First-principles data

Compound & Space group & Functional & Result & experiment \\
\hline
Li4CaCu3F12 & Im-3 & r2SCAN shifted to the HSE06 gap & refractive index at long wavelengths 1.49; electronic permittivity 2.23; refractive index at 589 nm 1.50; Abbe number 83; onset of direct absorption at 1 per μm 5.74 eV; calculated onset above band gap 0.21 eV & - \\
armstrongite (CaZrSi$_6$O$_{15}$·2H$_2$O) & - & r2SCAN shifted to the HSE06 gap & refractive index at long wavelengths 1.54; electronic permittivity 2.38; refractive index at 589 nm 1.56; birefringence at long wavelengths 0.022; birefringence at 589 nm 0.023; Abbe number 67 & - \\
TlLa2ScO6 & P21/c & r2SCAN shifted to the HSE06 gap & refractive index at long wavelengths 2.11; electronic permittivity 4.46; refractive index at 589 nm 2.16; birefringence at long wavelengths 0.041; birefringence at 589 nm 0.044; Abbe number 30 & - \\
V$_3$MgO$_7$ & Pnma, orthorhombic & r2SCAN+U shifted to the HSE06 gap & refractive index at long wavelengths 1.98; electronic permittivity 3.92; refractive index at 589 nm 2.03; birefringence at long wavelengths 0.215; birefringence at 589 nm 0.223; Abbe number 29 & - \\
Li7NbO6 & R3 & r2SCAN shifted to the HSE06 gap & refractive index at long wavelengths 1.84; electronic permittivity 3.40; refractive index at 589 nm 1.88; birefringence at long wavelengths 0.040; birefringence at 589 nm 0.046; Abbe number 32 & - \\
CrCuP$_2$S$_6$ & P2$_1$/c, monoclinic & r2SCAN+rVV10 shifted to the HSE06 gap & refractive index at long wavelengths 2.67; electronic permittivity 7.13; refractive index at 589 nm 2.96; birefringence at long wavelengths 0.438; birefringence at 589 nm 0.584; onset of direct absorption at 1 per μm 2.37 eV & - \\
Rb3HoTm2O6 & C2/m & r2SCAN shifted to the HSE06 gap & refractive index at long wavelengths 1.82; electronic permittivity 3.32; refractive index at 589 nm 1.85; birefringence at long wavelengths 0.057; birefringence at 589 nm 0.060; Abbe number 44 & - \\
AlBe$_2$LiS$_4$ & I-42m, tetragonal & r2SCAN shifted to the HSE06 gap & refractive index at long wavelengths 2.15; electronic permittivity 4.61; refractive index at 589 nm 2.21; birefringence at long wavelengths 0.011; birefringence at 589 nm 0.013; Abbe number 29 & - \\
C₃H₈AgN₅O₂ & P2₁ & r2SCAN+rVV10 shifted to the HSE06 gap & refractive index at long wavelengths 1.79; electronic permittivity 3.19; refractive index at 589 nm 1.84; birefringence at long wavelengths 0.276; birefringence at 589 nm 0.315; Abbe number 19 & - \\
Ag$_2$GeSe$_2$S & Cmc2$_1$, orthorhombic & r2SCAN+rVV10 shifted to the HSE06 gap & refractive index at long wavelengths 2.82; electronic permittivity 7.96; refractive index at 589 nm 3.30; birefringence at long wavelengths 0.099; birefringence at 589 nm 0.576; onset of direct absorption at 1 per μm 1.38 eV & - \\
C$_8$H$_6$N$_2$O$_2$ & P-1, triclinic & r2SCAN+rVV10 shifted to the HSE06 gap & refractive index at long wavelengths 1.94; electronic permittivity 3.78; refractive index at 589 nm 2.14; birefringence at long wavelengths 0.789; birefringence at 589 nm 1.163; onset of direct absorption at 1 per μm 2.85 eV & - \\
AcCl$_3$ & P6$_3$/m, hexagonal & r2SCAN+rVV10 shifted to the HSE06 gap & refractive index at long wavelengths 1.83; electronic permittivity 3.37; refractive index at 589 nm 1.86; birefringence at long wavelengths 0.028; birefringence at 589 nm 0.030; Abbe number 45 & - \\
Ga$_2$InNaBr$_8$ & P-3, trigonal & r2SCAN+rVV10 shifted to the HSE06 gap & refractive index at long wavelengths 1.90; electronic permittivity 3.61; refractive index at 589 nm 1.95; birefringence at long wavelengths 0.020; birefringence at 589 nm 0.024; Abbe number 24 & - \\
CuH$_8$C$_{10}$O$_4$F$_6$ & P-1, triclinic & r2SCAN+rVV10 shifted to the HSE06 gap & refractive index at long wavelengths 1.63; electronic permittivity 2.67; refractive index at 589 nm 1.66; birefringence at long wavelengths 0.290; birefringence at 589 nm 0.328; Abbe number 28 & - \\
TlCs$_4$I$_5$ & I4, tetragonal & r2SCAN shifted to the HSE06 gap+SOC & refractive index at long wavelengths 1.81; electronic permittivity 3.29; refractive index at 589 nm 1.88; birefringence at long wavelengths 0.004; birefringence at 589 nm 0.000; Abbe number 17 & - \\
chalcopyrite InLiSe$_2$ & - & r2SCAN+rVV10 shifted to the HSE06 gap & refractive index at long wavelengths 2.33; electronic permittivity 5.45; refractive index at 589 nm 2.50; birefringence at long wavelengths 0.002; birefringence at 589 nm 0.009; onset of direct absorption at 1 per μm 2.67 eV & InLiSe2 (Pna21): refractive index = 2.2522 (single crystal, at 10000 nm, middle principal value, as-grown crystal, n_Y) \\
PdAgNaF$_6$ & P-31c, trigonal & r2SCAN shifted to the HSE06 gap & refractive index at long wavelengths 2.11; electronic permittivity 4.46; refractive index at 589 nm 2.78; birefringence at long wavelengths 0.019; birefringence at 589 nm 0.153; onset of direct absorption at 1 per μm 2.33 eV & - \\
TaNiBiO$_6$ & P4$_2$nm, tetragonal & r2SCAN+U shifted to the HSE06 gap & refractive index at long wavelengths 2.31; electronic permittivity 5.33; refractive index at 589 nm 2.46; birefringence at long wavelengths 0.171; birefringence at 589 nm 0.179; onset of direct absorption at 1 per μm 2.75 eV & - \\
BiNa$_2$Rb$_4$P & P-6m2, hexagonal & r2SCAN+rVV10 shifted to the HSE06 gap & refractive index at long wavelengths 2.71; electronic permittivity 7.33; refractive index at 589 nm 3.01; birefringence at long wavelengths 0.150; birefringence at 589 nm 0.137; onset of direct absorption at 1 per μm 0.82 eV & - \\
GaNaSiS$_4$ & Cmcm, orthorhombic & r2SCAN shifted to the HSE06 gap & refractive index at long wavelengths 2.12; electronic permittivity 4.48; refractive index at 589 nm 2.19; birefringence at long wavelengths 0.137; birefringence at 589 nm 0.156; Abbe number 22 & - \\
BiAuNa$_2$ & Cmcm, orthorhombic & r2SCAN shifted to the HSE06 gap+SOC & refractive index at long wavelengths 4.73; electronic permittivity 22.3; refractive index at 589 nm 3.32; birefringence at long wavelengths 2.908; birefringence at 589 nm 1.193; onset of direct absorption at 1 per μm 0.42 eV & - \\
Gd2O2IBr & P4mm & r2SCAN+rVV10 shifted to the HSE06 gap & refractive index at long wavelengths 2.07; electronic permittivity 4.27; refractive index at 589 nm 2.12; birefringence at long wavelengths 0.094; birefringence at 589 nm 0.102; Abbe number 32 & - \\
V$_2$ULi$_2$S$_6$ & C2/m, monoclinic & r2SCAN shifted to the HSE06 gap & refractive index at long wavelengths 3.07; electronic permittivity 9.44; refractive index at 589 nm 3.35; birefringence at long wavelengths 1.162; birefringence at 589 nm 1.723; onset of direct absorption at 1 per μm 1.13 eV & - \\
RbEu2Br5 & I4/mcm & r2SCAN+rVV10 shifted to the HSE06 gap & refractive index at long wavelengths 1.82; electronic permittivity 3.32; refractive index at 589 nm 1.86; birefringence at long wavelengths 0.054; birefringence at 589 nm 0.067; Abbe number 25 & - \\
GaLaSe$_2$ & C2, monoclinic & r2SCAN+rVV10 shifted to the HSE06 gap & refractive index at long wavelengths 3.41; electronic permittivity 11.6; refractive index at 589 nm 4.23; birefringence at long wavelengths 0.277; birefringence at 589 nm 0.456; onset of direct absorption at 1 per μm 1.63 eV & - \\
Cs$_2$CdSe$_2$O$_6$ & R-3m, rhombohedral & r2SCAN shifted to the HSE06 gap & refractive index at long wavelengths 1.80; electronic permittivity 3.23; refractive index at 589 nm 1.83; birefringence at long wavelengths 0.116; birefringence at 589 nm 0.126; Abbe number 40 & - \\
C$_4$H$_4$N$_6$ & Fdd2, orthorhombic & r2SCAN+rVV10 shifted to the HSE06 gap & refractive index at long wavelengths 1.74; electronic permittivity 3.01; refractive index at 589 nm 1.77; birefringence at long wavelengths 0.267; birefringence at 589 nm 0.282; Abbe number 33 & - \\
K$_{10}$Se$_4$S & I4/m, tetragonal & r2SCAN+rVV10 shifted to the HSE06 gap & refractive index at long wavelengths 1.80; electronic permittivity 3.23; refractive index at 589 nm 1.88; birefringence at long wavelengths 0.000; birefringence at 589 nm 0.000; Abbe number 12 & - \\
CuCaTeF & P4/nmm, tetragonal & r2SCAN shifted to the HSE06 gap & refractive index at long wavelengths 2.58; electronic permittivity 6.63; refractive index at 589 nm 2.80; birefringence at long wavelengths 0.090; birefringence at 589 nm 0.146; onset of direct absorption at 1 per μm 2.80 eV & - \\
RhTl$_4$SbCl$_{12}$ & P4/mmm, tetragonal & r2SCAN+rVV10 shifted to the HSE06 gap & refractive index at long wavelengths 2.11; electronic permittivity 4.44; refractive index at 589 nm 2.06; birefringence at long wavelengths 0.037; birefringence at 589 nm 0.631; onset of direct absorption at 1 per μm 1.88 eV & - \\
Na$_2$HfB$_2$O$_6$ & R-3, rhombohedral & r2SCAN shifted to the HSE06 gap & refractive index at long wavelengths 1.69; electronic permittivity 2.87; refractive index at 589 nm 1.71; birefringence at long wavelengths 0.056; birefringence at 589 nm 0.059; Abbe number 57 & - \\
Rb2PbI2F2 & I4/mmm & r2SCAN+rVV10 shifted to the HSE06 gap & refractive index at long wavelengths 1.91; electronic permittivity 3.64; refractive index at 589 nm 1.98; birefringence at long wavelengths 0.301; birefringence at 589 nm 0.371; Abbe number 18 & - \\